Simulation summary

| Crystal | Symmetry | Case | Method | Remark | Result |
|---|---|---|---|---|---|
| monoclinic Al2In2ScN5 | Cm | neutral In monovacancy (V_In) (site 1 of 2), 30-atom cell, from the pure elements | r2SCAN+rVV10 | - | E_form 4.8 eV |
| tetragonal Pd3RhCa4 | P4/mmm | neutral Pd monovacancy (V_Pd) (site 2 of 3), 32-atom cell, from the pure elements | OFR2 | doubtful: it includes the strain energy of another functional's geometry | E_form 0.9 eV |
| monoclinic Cu2BaGe | C2/m | - | HSE06 | - | theoretical E_gap 0.0 eV |
| SrAg6Zn6 | C2/m | neutral Zn vacancy (site 1 of 2), 26-atom cell, from the pure elements | HSE06 | doubtful: it includes the strain energy of another functional's geometry | E_form 0.8 eV |
| monoclinic NiNbZrSi2 | C2/m | (001)-oriented surface, 8.2 Å film | PBEsol | - | work function Φ 3.5 eV |
| orthorhombic NbSe5 | Cmcm | sheet, 3 layers | BEEF-vdW | doubtful | work function Φ 4.5 eV |
| monoclinic LaRb3Cl6 | C2/m | (010)-oriented surface, 8.0 Å film | TM | doubtful: the run may have ended in a false, metastable or unconverged electronic or spin state | conduction band minimum below the vacuum level 2.3 eV |
| CaMgAuIn | - | (110) film, about 12 Å thick (on the ordered crystal's own axes), with Cd for the outermost In | HSE12s | - | theoretical E_gap 0.0 eV |
| CdZn2SSe2 | I-4m2 | neutral H interstitial, 30-atom cell, from the pure elements | PBEsol+D3 | doubtful: it includes the strain energy of another functional's geometry | E_form 1.8 eV |
| rhombohedral Zn2CdMgTe4 | R3m | neutral Cd-on-Zn antisite defect (Cd_Zn) (site 1 of 2), 32-atom cell | HISS | - | theoretical widest gap in the density of states around EF 2.213 eV; theoretical E_LUMO − E_HOMO 2.213 eV |
| B2 ScAl | Pm-3m | - | SevenNet-0 (machine-learned potential) | - | atomic volume 19 Å3/atom |
| Mg6Pd2Zn | P-3m1 | (11-20) surface, 9.2 Å film | TM | doubtful | density of states N(E) averaged over approximately EF ± 0.2 eV 0.389 states/eV per atom |
| Ir4Ni | I4/m | (100) surface, 14.9 Å film | vdW-DF-cx | - | density of states N(E) averaged over approximately EF ± 0.2 eV 1.314 states/eV per atom |
| monoclinic CdAg4Ge2S7 | Cc | Pb at the Ge position (Pb_Ge) (site 2 of 2), 1 in 4 | DSH+SOC | doubtful | theoretical widest gap in the density of states around EF 1.622 eV |
| orthorhombic Y3Mg5 | Cmmm | - | PBEsol | - | density of states N(E) averaged over approximately EF ± 0.4 eV 0.845 states/eV per atom |
| zinc monoselenide (ZnSe) | - | P at the Zn position (P_Zn), 1 in 16 | OFR2 | - | total spin magnetic moment of the cell 0.926 μB; largest local spin magnetic moment μ_spin 0.251 μB |